crystal	symmetry	functional	cell volume per atom [Å3/atom]
Hf2PtS6	P-3m1	HSE06+D3(BJ)	20